Relaxed structures from a DFT study of a vacancy of Ga next to interstitial H in GaSb (F-43m)

They can include metastable forms, forms that only their symmetry keeps from distorting, and reference structures, such as a clean host or a free molecule. Many lattices were held, and may come from another functional. Learned potentials proposed many of the starting structures, and made any amorphous part.

A supercell with the defect (31 Ga, 1 H and 32 Sb atoms, charge -2), relaxed in r2SCAN:
64
Lattice="0.0002 0 -12.2639 12.2651 0 -0.0002 0 -12.2653 0" pbc="T T T"
Ga 0.067 -6.06 -12.187
H 3.661 -2.174 -11.673
Sb 1.666 -4.398 -10.903
Sb 1.507 -10.742 -10.768
Sb 4.576 -7.61 -10.755
Sb 7.641 -4.626 -10.782
Sb 7.696 -10.697 -10.736
Sb 10.749 -7.641 -10.736
Sb 10.759 -1.541 -10.729
Sb 4.725 -1.362 -10.607
Ga 2.93 -6.072 -9.287
Ga 0.033 -3.162 -9.252
Ga 6.097 -9.173 -9.236
Ga 12.252 -9.211 -9.205
Ga 9.182 -6.125 -9.211
Ga 6.141 -3.123 -9.189
Ga 9.199 -0.019 -9.214
Ga 3.02 -12.203 -9.147
Sb 10.727 -10.754 -7.66
Sb 1.53 -7.678 -7.674
Sb 7.652 -7.674 -7.679
Sb 4.547 -4.626 -7.691
Sb 10.725 -4.607 -7.663
Sb 1.509 -1.563 -7.675
Sb 7.667 -1.555 -7.662
Sb 4.596 -10.698 -7.638
Ga 6.118 -6.125 -6.151
Ga 3.051 -9.18 -6.097
Ga 9.194 -9.201 -6.136
Ga 0.003 -6.139 -6.133
Ga 3.067 -3.063 -6.119
Ga 9.22 -3.067 -6.111
Ga 0.009 -0.012 -6.116
Ga 6.115 -0.019 -6.132
Sb 1.557 -10.763 -4.566
Sb 7.669 -10.753 -4.603
Sb 10.739 -7.679 -4.592
Sb 4.594 -7.641 -4.583
Sb 1.536 -4.612 -4.582
Sb 7.666 -4.607 -4.608
Sb 10.77 -1.558 -4.56
Sb 4.6 -1.541 -4.571
Ga 0.016 -9.207 -3.051
Ga 6.124 -9.21 -3.078
Ga 9.198 -6.138 -3.064
Ga 9.213 -0.011 -3.058
Ga 3.142 -6.06 -2.999
Ga 6.078 -3.162 -3.034
Ga 0.082 -3.029 -2.981
Ga 2.974 -0.117 -2.981
Sb 4.563 -10.743 -1.559
Sb 7.655 -1.563 -1.557
Sb 10.765 -10.763 -1.511
Sb 7.657 -7.677 -1.537
Sb 1.533 -7.629 -1.533
Sb 10.747 -4.612 -1.53
Sb 4.427 -4.399 -1.4
Sb 1.747 -1.797 -1.317
Ga 6.044 -6.071 -0.135
Ga 0.083 -0.116 -0.091
Ga 6.186 -12.201 -0.046
Ga 3.063 -9.181 -0.004
Ga 9.236 -9.179 -0.017
Ga 9.21 -3.063 0.001

A supercell with the defect (31 Ga, 1 H and 32 Sb atoms, charge -2), relaxed in HSE06:
64
Lattice="0.0002 0 -12.2639 12.2651 0 -0.0002 0 -12.2653 0" pbc="T T T"
Ga 9.212 -3.062 -12.262
Ga 0.067 -6.061 -12.189
H 3.669 -2.209 -11.662
Sb 1.67 -4.396 -10.912
Sb 1.507 -10.742 -10.768
Sb 4.577 -7.61 -10.754
Sb 7.64 -4.625 -10.782
Sb 7.692 -10.698 -10.735
Sb 10.748 -7.641 -10.736
Sb 10.76 -1.54 -10.729
Sb 4.722 -1.371 -10.608
Ga 2.93 -6.07 -9.29
Ga 0.037 -3.163 -9.255
Ga 6.097 -9.171 -9.234
Ga 12.254 -9.211 -9.206
Ga 9.181 -6.124 -9.212
Ga 6.146 -3.122 -9.185
Ga 9.2 -0.018 -9.216
Ga 3.021 -12.205 -9.149
Sb 10.727 -10.752 -7.662
Sb 1.529 -7.675 -7.674
Sb 7.652 -7.671 -7.679
Sb 4.548 -4.625 -7.691
Sb 10.725 -4.606 -7.665
Sb 1.51 -1.562 -7.676
Sb 7.67 -1.552 -7.661
Sb 4.595 -10.698 -7.64
Ga 3.051 -9.179 -6.098
Ga 9.194 -9.2 -6.136
Ga 0.003 -6.137 -6.132
Ga 6.118 -6.124 -6.15
Ga 3.068 -3.062 -6.118
Ga 9.221 -3.067 -6.11
Ga 0.008 -0.011 -6.118
Ga 6.115 -0.018 -6.131
Sb 1.555 -10.761 -4.568
Sb 7.669 -10.752 -4.604
Sb 10.738 -7.678 -4.593
Sb 4.594 -7.641 -4.584
Sb 1.535 -4.61 -4.583
Sb 7.665 -4.605 -4.606
Sb 10.769 -1.556 -4.561
Sb 4.601 -1.54 -4.571
Ga 0.015 -9.208 -3.051
Ga 6.125 -9.211 -3.078
Ga 9.199 -6.137 -3.064
Ga 9.213 -0.011 -3.058
Ga 3.141 -6.061 -2.999
Ga 6.075 -3.163 -3.029
Ga 0.084 -3.026 -2.981
Ga 2.973 -0.118 -2.982
Sb 4.562 -10.742 -1.559
Sb 7.655 -1.562 -1.556
Sb 10.763 -10.761 -1.511
Sb 7.656 -7.674 -1.537
Sb 1.532 -7.63 -1.534
Sb 10.747 -4.61 -1.531
Sb 4.418 -4.396 -1.396
Sb 1.751 -1.799 -1.315
Ga 6.041 -6.07 -0.137
Ga 0.084 -0.118 -0.093
Ga 6.182 -12.205 -0.045
Ga 3.063 -9.18 -0.004
Ga 9.233 -9.179 -0.015

A supercell with the defect (31 Ga, 1 H and 32 Sb atoms, charge -2), relaxed in PBEsol:
64
Lattice="0.0002 0 -12.2639 12.2651 0 -0.0002 0 -12.2653 0" pbc="T T T"
Ga 9.214 -3.059 -12.26
Ga 0.072 -6.057 -12.192
H 3.622 -2.146 -11.709
Sb 1.677 -4.37 -10.937
Sb 1.507 -10.742 -10.773
Sb 4.573 -7.6 -10.758
Sb 7.635 -4.624 -10.791
Sb 7.698 -10.692 -10.735
Sb 10.752 -7.633 -10.734
Sb 10.763 -1.538 -10.727
Sb 4.72 -1.354 -10.611
Ga 2.92 -6.062 -9.3
Ga 0.037 -3.165 -9.258
Ga 6.092 -9.17 -9.238
Ga 12.248 -9.218 -9.208
Ga 9.175 -6.12 -9.213
Ga 6.137 -3.124 -9.194
Ga 9.197 -0.019 -9.213
Ga 3.019 -12.196 -9.142
Sb 10.727 -10.758 -7.656
Sb 1.528 -7.678 -7.682
Sb 7.648 -7.673 -7.682
Sb 4.539 -4.625 -7.696
Sb 10.724 -4.606 -7.665
Sb 1.509 -1.566 -7.678
Sb 7.666 -1.558 -7.665
Sb 4.596 -10.693 -7.633
Ga 6.117 -6.119 -6.155
Ga 3.051 -9.174 -6.09
Ga 9.194 -9.199 -6.137
Ga 0.001 -6.144 -6.138
Ga 3.07 -3.06 -6.116
Ga 9.227 -3.063 -6.104
Ga 0.015 -0.015 -6.113
Ga 6.118 -0.019 -6.133
Sb 1.568 -10.774 -4.556
Sb 7.674 -10.757 -4.604
Sb 10.741 -7.681 -4.591
Sb 4.595 -7.633 -4.579
Sb 1.536 -4.616 -4.589
Sb 7.665 -4.606 -4.607
Sb 4.603 -1.538 -4.568
Sb 10.784 -1.561 -4.547
Ga 0.015 -9.219 -3.051
Ga 6.123 -9.217 -3.084
Ga 9.194 -6.144 -3.065
Ga 9.218 -0.014 -3.052
Ga 3.138 -6.057 -2.994
Ga 6.073 -3.164 -3.028
Ga 0.096 -3.044 -2.97
Ga 2.975 -0.14 -2.96
Sb 4.557 -10.742 -1.56
Sb 7.653 -1.565 -1.557
Sb 10.775 -10.774 -1.498
Sb 7.648 -7.678 -1.539
Sb 1.528 -7.631 -1.538
Sb 10.742 -4.616 -1.53
Sb 4.393 -4.371 -1.389
Sb 1.788 -1.858 -1.278
Ga 6.031 -6.062 -0.147
Ga 0.106 -0.14 -0.091
Ga 6.188 -12.195 -0.048
Ga 3.063 -9.175 -0.004
Ga 9.241 -9.173 -0.016

A supercell with the defect (31 Ga, 1 H and 32 Sb atoms, charge -2), relaxed in RPBE:
64
Lattice="0.0002 0 -12.2639 12.2651 0 -0.0002 0 -12.2653 0" pbc="T T T"
Ga 9.217 -3.056 -12.259
Ga 0.089 -6.041 -12.186
H 3.615 -2.11 -11.714
Sb 1.714 -4.343 -10.957
Sb 1.505 -10.747 -10.781
Sb 4.576 -7.597 -10.756
Sb 7.635 -4.635 -10.803
Sb 7.703 -10.688 -10.736
Sb 10.765 -7.619 -10.73
Sb 10.767 -1.536 -10.725
Sb 4.719 -1.354 -10.611
Ga 2.904 -6.065 -9.308
Ga 0.045 -3.174 -9.268
Ga 6.091 -9.172 -9.241
Ga 12.242 -9.229 -9.212
Ga 9.173 -6.117 -9.211
Ga 6.123 -3.148 -9.207
Ga 9.19 -0.025 -9.214
Ga 3.015 -12.192 -9.138
Sb 10.721 -10.764 -7.656
Sb 1.524 -7.687 -7.686
Sb 7.648 -7.675 -7.682
Sb 4.527 -4.636 -7.696
Sb 10.726 -4.603 -7.665
Sb 1.507 -1.57 -7.679
Sb 7.655 -1.572 -7.676
Sb 4.594 -10.687 -7.628
Ga 6.119 -6.118 -6.157
Ga 3.055 -9.162 -6.079
Ga 9.194 -9.198 -6.137
Ga 0.001 -6.147 -6.14
Ga 3.071 -3.057 -6.114
Ga 9.229 -3.053 -6.102
Ga 0.017 -0.013 -6.115
Ga 6.117 -0.025 -6.143
Sb 1.57 -10.775 -4.554
Sb 7.675 -10.764 -4.611
Sb 10.741 -7.683 -4.591
Sb 4.6 -7.62 -4.565
Sb 1.537 -4.62 -4.589
Sb 7.665 -4.604 -4.605
Sb 4.606 -1.537 -4.565
Sb 10.789 -1.556 -4.541
Ga 0.015 -9.22 -3.051
Ga 6.119 -9.229 -3.089
Ga 9.192 -6.147 -3.065
Ga 3.143 -6.04 -2.976
Ga 6.062 -3.174 -3.02
Ga 0.098 -3.047 -2.968
Ga 2.962 -0.152 -2.956
Ga 9.215 -0.012 -3.049
Sb 4.549 -10.748 -1.562
Sb 7.651 -1.569 -1.559
Sb 10.777 -10.774 -1.496
Sb 7.646 -7.687 -1.543
Sb 1.529 -7.629 -1.537
Sb 10.741 -4.62 -1.529
Sb 4.374 -4.343 -1.352
Sb 1.802 -1.883 -1.264
Ga 6.024 -6.064 -0.163
Ga 6.191 -12.193 -0.051
Ga 0.112 -0.151 -0.104
Ga 3.065 -9.173 -0.002
Ga 9.252 -9.162 -0.011
